Simulation summary

At the MACE-MPA-0 (machine-learned potential) level, Hf2PtNiGe2 in R3m, #160 (on the lattice of Ti2PtNiGe2) shows a C44 of 73.28 GPa, a Poisson's ratio (Voigt–Reuss–Hill average) of 0.365, a polycrystalline longitudinal elastic wave velocity v_l of 5.269 km/s, a polycrystalline shear wave velocity of 2.426 km/s and a Debye temperature from elastic wave velocities of 318.4 K.
At the GFN1-xTB (tight binding) level, B5AlN4P2 in R3 (-1% biaxial strain in the (0001) plane) shows a m_e* of 0.75 m_e.
According to DFT (r2SCAN), CoTi2O4 in Fd-3m, #227 (remark: doubtful) has a ρ of 4.798 g/cm3, an average nearest-neighbor distance ⟨d_NN⟩ of 1.983 angstrom, a unit-cell edge length a of 8.460 angstrom and a mean bond length between the Co site and its 4 nearest neighbours of 1.958 angstrom.
According to OFR2, Sr2NF in Fd-3m (remark: doubtful) has a direction-averaged hole mass m_h (harmonic mean) of 4.924 m_e.
According to DFT-PBEsol, BaOsF6 in R-3, #148 (remark: without LO-TO splitting) has a highest phonon wavenumber at q = 0 (without LO–TO splitting) of 615 cm^-1.
At the MACE-MPA-0 (machine-learned potential) level, Mn4HgS4Te in Cm, #8 shows an average volume per atom of 25.0 A^3/atom.
At the DFT (r2SCAN) level, RuIrNi3Al5 in P4mm shows an enthalpy of formation of -0.79 eV per atom.
At the DFT (r2SCAN) level, La2Fe2O3S2 in I4/mmm, #139 (-2.4% uniaxial strain along [110]) (remark: doubtful: the average over energy may be far from the value at the Fermi level itself, and can even change the other way) shows an electronic density of states near the Fermi level (within about 0.2 eV) of 0.255 states/eV per atom.
According to evGW0@r²SCAN, CaPtO3 in P6_322, #182 has a theoretical band gap E_g of 4.58 eV.
At the hybrid DFT (HSE06) level, Al2B6N5P3 in P3m1, #156 (+2% uniaxial strain along [1-100], other dimensions held) shows a theoretical minimum direct band gap of 1.728 eV and a median optical transition energy of 8.382 eV.
At the hybrid DFT (HSE06) level, AgSc4AlSe8 in P-42m shows a theoretical minimum direct band gap of 2.608 eV.
At the PET-OMat-S (machine-learned potential) level, HfCo2Sn in Pm-3m, #221 shows an incompressibility of 132 GPa.